Calculated properties

C18H14O (P-1, no. 2)
functional: r²SCAN+rVV10
avg. Bader vol. (C): 10.1 Å^3
avg. Bader vol. (H): 6.6 Å^3
avg. Bader vol. (O): 18.7 Å^3

Mg2Pd2Ga (C2/c)
functional: DFT (r2SCAN)
avg. Bader vol. (Mg): 6.5 Å^3
avg. Bader vol. (Pd): 26.8 Å^3
avg. Bader vol. (Ga): 19.6 Å^3

scandium hafnium silicide (Sc2Hf3Si4) (P21/c, no. 14)
functional: DFT (r2SCAN)
avg. Bader vol. (Sc): 12.0 Å^3
avg. Bader vol. (Hf): 15.3 Å^3
avg. Bader vol. (Si): 23.8 Å^3

Cs4Rb3AgCl8 (C2/m)
functional: r²SCAN+rVV10
avg. Bader vol. (Cs): 39.2 Å^3
avg. Bader vol. (Rb): 28.1 Å^3
avg. Bader vol. (Ag): 24.0 Å^3
avg. Bader vol. (Cl): 37.2 Å^3

Mg4Pt2AgAu intermetallic (R-3m, no. 166)
functional: DFT (r2SCAN)
avg. Bader vol. (Mg): 5.4 Å^3
avg. Bader vol. (Pt): 30.0 Å^3
avg. Bader vol. (Ag): 23.0 Å^3
avg. Bader vol. (Au): 27.1 Å^3

Sb3AsS6 (Cmc21)
functional: r²SCAN+rVV10
avg. Bader vol. (Sb): 24.9 Å^3
avg. Bader vol. (As): 20.4 Å^3
avg. Bader vol. (S): 28.9 Å^3

TiPd2Au2 intermetallic (C2/m, no. 12)
functional: DFT (r2SCAN)
avg. Bader vol. (Ti): 9.7 Å^3
avg. Bader vol. (Pd): 16.4 Å^3
avg. Bader vol. (Au): 18.5 Å^3

rubidium vanadium telluride (Rb4VTe4) (P42/nmc, no. 137)
functional: r²SCAN+rVV10
avg. Bader vol. (Rb): 31.8 Å^3
avg. Bader vol. (V): 13.0 Å^3
avg. Bader vol. (Te): 60.6 Å^3

lanthanum tungsten nitride (La3W2N6) (I4/mmm, no. 139)
functional: DFT (r2SCAN)
avg. Bader vol. (La): 18.8 Å^3
avg. Bader vol. (W): 12.4 Å^3
avg. Bader vol. (N): 13.2 Å^3

lanthanum palladium copper germanide (LaPdCuGe2) (P4/nmm, no. 129)
functional: DFT (r2SCAN)
avg. Bader vol. (La): 21.6 Å^3
avg. Bader vol. (Pd): 20.3 Å^3
avg. Bader vol. (Cu): 15.2 Å^3
avg. Bader vol. (Ge): 18.7 Å^3

scandium platinum indium germanide (Sc3PtIn3Ge2) (P-62m, no. 189)
functional: DFT (r2SCAN)
avg. Bader vol. (Sc): 12.6 Å^3
avg. Bader vol. (Pt): 25.4 Å^3
avg. Bader vol. (In): 20.8 Å^3
avg. Bader vol. (Ge): 27.3 Å^3

Sc5InGa2 intermetallic (I4/mcm, no. 140)
functional: DFT (r2SCAN)
avg. Bader vol. (Sc): 14.3 Å^3
avg. Bader vol. (In): 43.1 Å^3
avg. Bader vol. (Ga): 30.2 Å^3

Ni3IrGa4 (I4/mmm)
functional: DFT (r2SCAN)
avg. Bader vol. (Ni): 12.0 Å^3
avg. Bader vol. (Ir): 18.8 Å^3
avg. Bader vol. (Ga): 11.4 Å^3

lithium mercury gallium chloride (LiHgGaCl4) (C2/m, no. 12)
functional: r²SCAN+rVV10
avg. Bader vol. (Li): 3.9 Å^3
avg. Bader vol. (Hg): 41.3 Å^3
avg. Bader vol. (Ga): 10.7 Å^3
avg. Bader vol. (Cl): 32.7 Å^3

thallium silver fluoride (Tl2Ag2F7) (Cmmm, no. 65)
functional: DFT (r2SCAN)
avg. Bader vol. (Tl): 16.5 Å^3
avg. Bader vol. (Ag): 20.5 Å^3
avg. Bader vol. (F): 13.4 Å^3

LiLa4CoO8 (Cmmm)
functional: r²SCAN+U
avg. Bader vol. (Li): 2.6 Å^3
avg. Bader vol. (La): 17.6 Å^3
avg. Bader vol. (Co): 7.4 Å^3
avg. Bader vol. (O): 12.7 Å^3

KBa2Ta3O10 (P4/mmm)
functional: DFT (r2SCAN)
avg. Bader vol. (K): 23.8 Å^3
avg. Bader vol. (Ba): 20.8 Å^3
avg. Bader vol. (Ta): 9.6 Å^3
avg. Bader vol. (O): 15.0 Å^3

Cu3TaTeSe2S (Cm, no. 8)
functional: DFT (r2SCAN)
avg. Bader vol. (Cu): 15.1 Å^3
avg. Bader vol. (Ta): 14.5 Å^3
avg. Bader vol. (Te): 36.7 Å^3
avg. Bader vol. (Se): 30.6 Å^3
avg. Bader vol. (S): 27.1 Å^3

Nb4Te17I4 (C2/c, no. 15)
functional: r²SCAN+rVV10
avg. Bader vol. (Nb): 14.7 Å^3
avg. Bader vol. (Te): 36.3 Å^3
avg. Bader vol. (I): 46.8 Å^3

potassium ruthenium oxide (K2Ru3O8) (C2/m, no. 12)
functional: DFT (r2SCAN)
avg. Bader vol. (K): 19.9 Å^3
avg. Bader vol. (Ru): 10.9 Å^3
avg. Bader vol. (O): 14.4 Å^3

Ca2Rh2B (C2/c)
functional: DFT (r2SCAN)
avg. Bader vol. (Ca): 14.2 Å^3
avg. Bader vol. (Rh): 26.2 Å^3
avg. Bader vol. (B): 10.3 Å^3

Li3MnBr6 (P21/c)
functional: r²SCAN+U+rVV10
avg. Bader vol. (Li): 4.0 Å^3
avg. Bader vol. (Mn): 10.9 Å^3
avg. Bader vol. (Br): 36.0 Å^3

In3PTe3 (Pmn21)
functional: r²SCAN+rVV10
avg. Bader vol. (In): 23.6 Å^3
avg. Bader vol. (P): 30.6 Å^3
avg. Bader vol. (Te): 42.4 Å^3

CaNiCuAl intermetallic (R3m, no. 160)
functional: DFT (r2SCAN)
avg. Bader vol. (Ca): 15.2 Å^3
avg. Bader vol. (Ni): 24.4 Å^3
avg. Bader vol. (Cu): 22.7 Å^3
avg. Bader vol. (Al): 12.2 Å^3

Zr5Fe2 (C2/c)
functional: DFT (r2SCAN)
avg. Bader vol. (Zr): 18.5 Å^3
avg. Bader vol. (Fe): 23.2 Å^3

radium nickel cobalt sulfide (Ra4Ni3CoS8) (Amm2, no. 38)
functional: DFT (r2SCAN)
avg. Bader vol. (Ra): 29.4 Å^3
avg. Bader vol. (Ni): 11.6 Å^3
avg. Bader vol. (Co): 11.7 Å^3
avg. Bader vol. (S): 27.4 Å^3

TaCo4Au (F-43m)
functional: DFT (r2SCAN)
avg. Bader vol. (Ta): 13.6 Å^3
avg. Bader vol. (Co): 11.2 Å^3
avg. Bader vol. (Au): 18.3 Å^3

La2NiSnO6 (R-3)
functional: r²SCAN+U
avg. Bader vol. (La): 18.0 Å^3
avg. Bader vol. (Ni): 8.5 Å^3
avg. Bader vol. (Sn): 9.3 Å^3
avg. Bader vol. (O): 12.4 Å^3

LiSr8 intermetallic (I4/mmm, no. 139)
functional: DFT (r2SCAN)
avg. Bader vol. (Li): 6.3 Å^3
avg. Bader vol. (Sr): 54.4 Å^3

HgNpGeI6 (P312, no. 149)
functional: r²SCAN+rVV10
avg. Bader vol. (Hg): 38.9 Å^3
avg. Bader vol. (Np): 21.6 Å^3
avg. Bader vol. (Ge): 19.2 Å^3
avg. Bader vol. (I): 49.9 Å^3

francium rubidium copper oxide (Fr2Rb2CuO2) (C2/m, no. 12)
functional: r²SCAN+rVV10
avg. Bader vol. (Fr): 72.8 Å^3
avg. Bader vol. (Rb): 33.3 Å^3
avg. Bader vol. (Cu): 24.2 Å^3
avg. Bader vol. (O): 17.3 Å^3

Sc5HfPd4 intermetallic (P4/mmm, no. 123)
functional: DFT (r2SCAN)
avg. Bader vol. (Sc): 11.5 Å^3
avg. Bader vol. (Hf): 31.2 Å^3
avg. Bader vol. (Pd): 25.1 Å^3